{"compound": "Pd transport along the (10-12)/[1-210] symmetric tilt grain boundary in hexagonal close-packed Ru", "method": "DFT-PBEsol", "remark": "the same calculation in r2SCAN missed its lab check", "diffusion barrier of the Pd_RuV_Ru pair along [1-210] [eV]": 2.75, "diffusion barrier of the Pd_RuV_Ru pair along [10-1-1] [eV]": 3.11}